Calculated properties

Formula & Space group & System & Method & DOS near E$_{F}$ (about ±0.4 eV) [states/eV per atom] \\
\hline
ZrMoN$_{2}$ & P$\bar{6}$m2, hexagonal & - & WC & 0.285 \\
Si2CGe & P3m1 & N substituting for C (site 2 of 2), 1 in 8 & DFT (LDA) & 0.167 \\
TiCo$_{2}$Al$_{2}$ & I4mm, tetragonal & - & DFT-PBEsol & 0.759 \\
Sr$_{2}$Sc$_{2}$CAs$_{2}$ & P$\bar{6}$m2, hexagonal & Ba atom occupying a Sr lattice site, 1/8 substitution & DFT-PBE & 0.381 \\